Simulation summary

1. one adsorbed tantalum atom at a step with a triangular microfacet (B type) on the (0001) surface of zinc: transition-state theory on RPBE (remark: the same calculation in r2SCAN+rVV10 missed its lab check on barriers; the prefactor is assumed, and may be tenfold off) terrace hopping rate per path at 25 °C 2.6e-08 s⁻¹, terrace hopping rate per path at 100 °C 0.00040 s⁻¹, terrace hopping rate per path at 250 °C 26 s⁻¹, terrace hopping rate per path at 400 °C 13000 s⁻¹
2. zircon-type HfSiO4, point defect Ta_i, in the lowest form on its migration path: GGA-PBEsol (remark: a rival form or path lies close; not checked against measurements) charge-state +2 relaxation volume, Fermi level pinned to the valence band edge 13.9 Å³, relaxation volume in charge state +2 with the Fermi level at the conduction band minimum 21.2 Å³
3. NH2NH adsorbate on Ir(111) predosed with 1.9 hfac per square nanometre, 1.61 nm² cell, hfac: hexafluoroacetylacetonate: RPBE//rev-vdW-DF2 (remark: the same calculation in rev-vdW-DF2 missed its lab check on clean surfaces) formation energy referenced to gas-phase NH3 and H2 1.38 eV
4. the aqueous oxidation of the Si-Ge bond of SiH2(GeH3)-GeH3 (a cluster model of SiGe) by Br2, 3 further explicit waters, etchant at 1 mol/L, one-step oxidation: ωB97M-V/SMD//B3LYP-D4 (remark: this method missed its lab check; the change with temperature is unreliable; ωB97M-V's barriers for Ge and SiGe are far above those from measured etch rates) largest free energy barrier at 80 °C measured from the reactants or any preceding minimum 115.0 kJ/mol, log10 of the per-bond transition state theory rate in s⁻¹ at 80 °C in 1 M etchant -4.1
5. CuAu-I ordered InGaAs2, nearest-neighbor Zn_Ga–H_i pair, In and Ga in alternate (001) planes (the real alloy is mostly random), charge 0, atom: As with 1 Zn at 2.39 Å, 1 Ga at 2.45 Å and 2 In at 2.61 Å, 2.4 Å from the defect: r²SCAN ΔSCF (remark: such values missed their lab check; one k-point can split like atoms by about 0.3 eV) As 3d core-level shift relative to the perfect crystal -0.18 eV, initial-state term of ΔEB(As 3d) (defective minus perfect crystal) -0.22 eV, screening contribution to the As 3d binding-energy shift with respect to the pristine crystal 0.04 eV
6. hydroxylated α-Al2O3(1-102) with terminal and bridging OH densities of 4.1 and 4.1 nm⁻², band of the O-H stretch of hydrogen-bonded OH bonded to three Al (the 3rd highest in wavenumber of 3 such; one mode per cell) at the reacting site after the step O-H* + SiMe3(NMe2) → O-SiMe3* + HNMe2, 1.2 nm² cell: GGA-PBEsol (remark: not checked against measurements; the product may have lower forms) infrared band strength per cell for out-of-plane polarisation 150 km/mol
7. 3C-SiC (F-43m), Mn on Si's site, net spin 4 μB at charge -1 and 5 μB at charge -2: DD-r²SCAN (remark: such values missed their lab check) E_rel (q = -1, from the q = -2 geometry) 0.33 eV, Huang–Rhys factor in charge state -1, starting from the geometry of charge state -2 4.8, ħω_eff, charge state q = -1, along the -1/-2 configuration coordinate 60 meV, E_rel (q = -2, from the q = -1 geometry) 0.36 eV, Huang–Rhys factor in charge state -2, starting from the geometry of charge state -1 5.1, ħω_eff, charge state q = -2, along the -1/-2 configuration coordinate 63 meV
8. perovskite (BaTiO3)_8 containing 1 Ba-site Bi and 1 Ti-site Sc, one quasi-random cell, stress-free, space group R3m: r²SCAN+rVV10 (remark: not checked against measurements) ECN of Bi 4.1, greatest distance of any Bi atom from its ideal site 0.58 Å, average Ti bond length 1.937 Å, smallest nearest-neighbor distance around Ti 1.849 Å, ECN of Ti 5, greatest distance of any Ti atom from its ideal site 0.25 Å
9. fluorinated monoclinic HfO2(-111) with a surface F density of 18.3 × 10¹⁴ cm⁻², C atom (bonded to 3 H and C; C-C 1.54 Å; one of 2 alike) of intact adsorbed AlEt3, coverage 0.76 per nm²: r²SCAN on r²SCAN+rVV10 geometries (remark: the surface is metastable, as it has a lower form; partly dissociated, with a bond stretched by over 18%; a bond of the surface opens) Bader atomic charge q(C) in the electronic ground state 0.06 e, q_Bader(C) with the core hole (hole charge included) -1.08 e, extra electrons in the adsorbate's Bader volumes with the core hole relative to the ground state (overestimate of charge transfer) 0.10, spread of initial-state C 1s binding-energy shifts over like sites (maximum minus minimum) 0.28 eV
10. amorphous In-Ga-Zn oxide (In:Ga:Zn = 10:1:1), O atom (bonded to 2 In and 1 Ga at 1.99 to 2.08 Å), defect-free, quenched sample 7: r²SCAN with semicore states (remark: such values missed their lab check; a learned potential made the glass) ¹⁷O quadrupolar coupling constant C_Q 2.92 MHz
11. gaseous TaCl3Br, name: bromotrichlorotantalum: binary-encounter-Bethe (BEB) theory on G0W0 levels//ωB97X-D3(BJ) (remark: not checked against measurements) 8 eV total electron ionisation (EI) cross-section 0.0590 Å², 10 eV total electron ionisation (EI) cross-section 0.291 Å², 12 eV total electron ionisation (EI) cross-section 0.636 Å², 15 eV total electron ionisation (EI) cross-section 3.17 Å², 20 eV total electron ionisation (EI) cross-section 8.08 Å², 30 eV total electron ionisation (EI) cross-section 14.1 Å²
12. amorphous SiO2 with 2.1 OSiMe3 and 2.1 OH per nm², etch step (*O)3Si(OSi(CH3)3) + H2O(g) → (*O)3Si(OH) + Si(CH3)3(OH)(g) (H2O replacing OSi(CH3)3), at the Si that starts bonded to O at 1.59, O at 1.61, O at 1.65 and O at 1.65 Å, whose 1.59 Å bond breaks, 1.45 nm² cell: r²SCAN+rVV10 (remark: one patch of a glass that a learned potential made; one site of one small amorphous model) slab HOMO energy vs. vacuum after reaction, with any gas-phase product removed -7.23 eV, bottom of the slab's unoccupied states relative to vacuum at the end of the step, with any evolved gas removed -1.64 eV, outward surface dipole change per cell from before to after the step, with any gas-phase product removed -0.19 e Å
13. Ta(110) with a terrace F coverage of 3.3 nm⁻², etch step *TaF + *F → TaF2(g) (the Ta is an adatom, and takes F from the terrace), 1.23 nm² cell: r²SCAN+rVV10 (remark: the open-shell product is less sure) ZPE correction to the reaction energy toward the non-interacting products -0.04 eV
14. gaseous BCl2(hfac), name: dichloro(hexafluoroacetylacetonato)borane: G0W0@ωB97X-D3(BJ)//ωB97X-D3(BJ) EB of occupied level 13 (numbered from the HOMO, degenerate levels grouped) 16.9 eV, EB of occupied level 14 (numbered from the HOMO, degenerate levels grouped) 17.7 eV, EB of occupied level 15 (numbered from the HOMO, degenerate levels grouped) 17.8 eV, EB of occupied level 16 (numbered from the HOMO, degenerate levels grouped) 18.5 eV, EB of occupied level 17 (numbered from the HOMO, degenerate levels grouped) 19.3 eV
15. Cl_O in amorphous In-Ga-Zn-O (In:Ga:Zn = 4:2:3), mean over sites: DD-PBE0 (remark: a learned potential made the glass; not checked against measurements; some of the neutral vacancies are shallow in r2SCAN, and may ionise in a larger cell) Fermi level, counted upwards from the conduction band minimum, at which the ion takes two electrons and parts into a neutral O vacancy and a distant ion (charge +1) 0.18 eV
16. amorphous InGaZnO_x (In/Ga/Zn molar ratio 1/4/1), Ga atom (neighbours O at 1.86, 1.88, 1.94 and 2.17 Å; H at 1.64 Å; nearest metal Ga at 3.00 Å; 1.64 Å from the defect) at an O vacancy holding one H (charge -1; as H on metal; the missing O was bonded to 1 In and 2 Ga; nearest metals In at 1.8 Å, Ga at 1.8 Å, Ga at 2.4 Å, Ga at 3.2 Å and Ga at 3.3 Å): r²SCAN (remark: not checked against measurements; a learned potential made the glass; metals trap two of the electrons, and in HSE06 such forms are almost never as stable as charge +1; without the cell's charged background, about 0.2 eV higher per unit of positive charge; with the core hole its sign may differ) initial-state Ga 1s core-level binding energy shift relative to the Ga average in the defect-free film -0.29 eV, initial-state Ga 1s core-level shift (CLS) from the same atom's binding energy in the pristine structure 0.05 eV
17. Ga_Si substitutional defect near the Si3N4/Al0.25Ga0.75N interface, polar-face model, 1.9 Å into the amorphous Si3N4 from interface 1, the metal face, (0001), of Al0.25Ga0.75N against Si3N4, at a site bonded to 4 N: HSE (remark: one site in one model; the defect moves or rebonds away from this site) net magnetic moment (spin only) in charge state -1 0.00 μB, length of the shortest bond formed by the Ga atom, with N, charge state -1 1.769 Å, IAO partial charge on Ga (charge state -1) 0.89 e
18. bare Cu(111), C atom (bonded to 2 F, and to 2 Cu of the surface) of intact adsorbed CF2, coverage 1.14 per nm²: r²SCAN on r²SCAN+rVV10 geometries Bader atomic charge q(C) in the electronic ground state 0.97 e, q_Bader(C) with the core hole (hole charge included) 0.25 e, extra electrons in the adsorbate's Bader volumes with the core hole relative to the ground state (overestimate of charge transfer) 1.19
19. the reaction N2H4* → 2 NH2* on Mo(110) precovered with 1.1 PhMe per nm², 1.75 nm² cell: RPBE//rev-vdW-DF2 (remark: any barrier to entering the layer is left out) apparent activation energy relative to the gas-phase reactant -0.40 eV
20. interfacial diffusion of B along the Ti-terminated Ir(111)–TiN(111) coincidence boundary, matched at 16:13 surface cells, rotated by 13.9°, TiN strained by 0.8% and 0.8%: GGA-PBEsol (remark: the same calculation in r2SCAN missed its lab check; an idealized interface) Arrhenius activation energy for diffusion along [-101], including any point-defect formation term 2.41 eV, Arrhenius activation energy for diffusion along [1-21], including any point-defect formation term 2.41 eV, minimum activation energy over directions, referenced to bulk diffusion -0.09 eV, activation energy in the easiest direction minus the bulk value, plus the segregation energy -1.03 eV
21. reaction SiH3CH3* → SiH2CH3* + H* on Si-terminated MnP-type RhSi(011) (axes b < a < c) precovered with 4.4 PF3 per nm², 1.58 nm² cell: rev-vdW-DF2 (remark: this method missed its lab check on clean surfaces' barriers; any barrier to entering the layer is left out) apparent activation energy relative to the gas-phase reactant -0.20 eV
22. gas-phase oxidative addition Rh(EtCp)(CO) + HF → RhH(EtCp)F(CO): ωB97X-D3(BJ) first reactant's Hirshfeld charge on rhodium 0.21 e, r(F-H) for the reacting bond of reactant 2 0.93 Å, F–H Mayer bond order in the second reactant (reacting bond) 0.97, fluorine partial charge in reactant 2 (Hirshfeld scheme) -0.22 e
23. HfZrO4 (Pc, #7), nearest-neighbor Si_Hf–W_Hf pair, polar orthorhombic phase, Hf and Zr in alternate (001) planes, charge -1, spin 3/2, about C1 symmetry, nucleus: Zr with 7 O at 2.06 to 2.30 Å, 3.34 Å from the atom with the most spin: PBEsol on HSE06 geometries (remark: hardly checked against measurements for such a metal; the isotropic part is numerically unsure by about 3 MHz; the isotropic part lacks core polarization) ⁹¹Zr isotropic hyperfine coupling constant -7.19 MHz
24. gallium on the arsenic site near the Al2O3/In0.5Ga0.5As(110) interface, 3.1 Å into the In0.5Ga0.5As from interface 1, the upper (110) face of In0.5Ga0.5As against Al2O3, at a site bonded to 2 Ga + 2 In: HSE (remark: one site in one model) net magnetic moment (spin only) in charge state +1 1 μB, distance from the Ga atom to its nearest bonded neighbour, Ga, charge state +1 2.525 Å, IAO partial charge on Ga (charge state +1) -0.27 e, highest Hirshfeld atomic spin density, on Ga, q = +1 0.22 μB
25. amorphous In-Ga-Zn oxide (In:Ga:Zn = 3:1:2), mean spectrum of 8 random O atoms, defect-free, quenched sample 6, 1 eV broadening, energy scale calibrated to ZnO's measured peak: r²SCAN with a full core hole (remark: such values missed their lab check; a learned potential made the glass) O K-edge XANES onset energy at σ = 0.25 Mb 531.84 eV, E_centroid (O K-edge XAS, 528–548 eV) 538.47 eV, oxygen K-shell absorption peak energy Ep (only peak) 534.4 eV
26. Cl_O in amorphous In-Ga-Zn-O (In:Ga:Zn = 2:1:2), at an O site originally bonded to Zn at 1.88 Å, Ga at 2.07 Å, In at 2.16 Å, In at 2.34 Å, Fermi level at the conduction band minimum, against ½Cl2 and ½O2: DD-PBE0 (remark: a learned potential made the glass; not checked against measurements; one site in one model; includes a lasting rearrangement of the glass) E^f (q = +1) 2.18 eV
27. aqueous conversion of [Ce(C6H12NO4)(H2O)4]²⁺ (distorted dodecahedral, doublet, ligand bound by 2 alcohol OH, 1 amine N and 1 carboxyl O, protonated at coordinated alcohol O ×2) to [Ce(C6H12NO4)(H2O)5]²⁺ (capped square antiprismatic, doublet, ligand bound by 2 alcohol OH, 1 amine N and 1 carboxyl O, protonated at coordinated alcohol O ×2), balanced by liquid water; ligand, in any protonation state: bicinate: ωB97M-V/SMD//B3LYP-D4 with no outer waters (remark: not checked against measurements) Gibbs energy change under standard-state conditions at 25 °C -0.8 kJ/mol
28. amorphous In-Ga-Zn oxide (In:Ga:Zn = 4:1:1), 12 O atoms (those within 4 Å of the defect) at an O vacancy (charge +2; the missing O was bonded to 4 In; nearest metals In at 2.2 Å, In at 2.5 Å, In at 2.5 Å, In at 2.6 Å and In at 3.1 Å): r²SCAN (remark: not checked against measurements; a learned potential made the glass; without the cell's charged background, about 0.2 eV higher per unit of positive charge) average initial-state O 1s core-level binding energy shift relative to the same atoms in the defect-free structure 0.40 eV
29. amorphous InGaZnO_x (In/Ga/Zn molar ratio 3/2/1), O atom (bonded to 4 In; 3.38 Å from the defect) at an O vacancy with one H 2.4 Å away (charge -1; as H on metal; the missing O was bonded to 1 In, 1 Ga and 2 Zn; the metals nearest to the vacant site are In at 1.7 Å, In at 1.9 Å, Ga at 2.5 Å, In at 2.5 Å and In at 3.4 Å): HSE06 on r²SCAN geometries (remark: such values missed their lab check; a learned potential made the glass; it may ionize in a larger cell; metals trap two of the electrons, and in HSE06 such forms are almost never as stable as charge +1) ¹⁷O quadrupolar coupling constant C_Q -1.44 MHz
30. c-In2O3, nearest-neighbor N_O–V_In pair, on the In site with 6 O neighbours at a mean 2.19 Å, net spin 1 μB at charge +1 and 2 μB at charge 0, in a metastable form at charge +1: DD-r²SCAN (remark: one charge is never the lowest (negative U); the host also self-traps holes; from an extrapolated curve; such barriers missed their lab check, and real ones can be far lower) classical h⁺ capture barrier (CCD curve crossing, q_initial = 0) 0.11 eV, Marcus hole-capture barrier, q = 0 0.04 eV
31. Si dangling bond back-bonded to three Si atoms near the HfSiO4/Si(001) interface, 0.5 Å into the Si from interface 2, the lower (001) face of Si against HfSiO4, total charge -1, reaction: Si-H + H in a bond of the channel → bare Si + H2: r²SCAN + transition-state theory with a kT/h prefactor (remark: one path at one site in one model; the bonds that change differ from those named; the same calculation in HSE06 missed its lab check) log10(kf/s⁻¹) with zero-point energy correction at 125 °C -0.6, log10(kf/s⁻¹) with zero-point energy correction at 400 °C 5.1, log10 of the backward rate constant in s⁻¹, including ZPE correction, at 125 °C 2.3, log10 of the backward rate constant in s⁻¹, including ZPE correction, at 400 °C 6.8
32. Ga-doped wurtzite Zn0.67Mg0.33O with Ga on 8.33% of cation sites and charge-compensating vacancies on 4.17% of cation sites, stress-free, one quasi-random Zn26Mg16Ga4O48 cell, uniform polarization reversal through the layered hexagonal structure: LDA (remark: the same calculation in r2SCAN+rVV10 missed its lab check; real films switch at far lower fields) forward-switching intrinsic Ec, from the steepest gradient of the energy–polarization path 5.8 MV/cm, intrinsic Ec from the steepest slope of the path (backward) 4.7 MV/cm